Q: What does HSE06 give for the (010) surface of Ni3CuSn3 (Cm) (10.1 Å film)?
A: The calculated electronic band gap is 0.00 eV.

Q: What does B1WC give for ordered Mg0.25Cd0.5Hg0.25Se (I-42m)?
A: The calculated electronic band gap is 1.53 eV.

Q: What does TASK give for a freestanding sheet of Te2O3F2 (P-1) (2 layers thick)?
A: The calculated electronic band gap is 4.78 eV.

Task: estimate the PBEsol+DMFT result for CrFePd3Pt3 (Amm2).
Answer: calculated electronic band gap 0.00 eV

Q: What does DD-RSH-CAM give for Y3AsP2O12 (C222)?
A: The calculated electronic band gap is 8.99 eV.

Q: What does HSE06 give for the (010) surface plane of InGaBP3 (Cm) (d_slab = 7.3 Å)?
A: The calculated electronic band gap is 1.36 eV.

Q: What does r2SCAN+rVV10 give for the (100) surface plane of CdHg2SeO6 (P-1) (d_slab = 11.9 Å)?
A: The calculated electronic band gap is 1.76 eV.

Task: estimate the r2SCAN+rVV10 result for the (10-10) surface plane of NaLuO2 (R-3m) (d_slab = 4.8 Å).
Answer: calculated electronic band gap 0.00 eV

Q: What does HSE06 give for the (100) surface plane of Ta2Pd (Fmmm) (d_slab = 12.7 Å)?
A: The calculated electronic band gap is 0.00 eV.

Task: estimate the HSE06 result for the (10-10) surface plane of Fe3Pt (P6_3/mmc) (d_slab = 11.2 Å).
Answer: calculated electronic band gap 0.00 eV

Task: estimate the HSE06 result for the (10-10) surface plane of La3Rh2AgIn3 (P-62m) (d_slab = 19.6 Å).
Answer: calculated electronic band gap 0.00 eV

Task: estimate the r2SCAN result for GePbC (P-3m1).
Answer: calculated electronic band gap 0.00 eV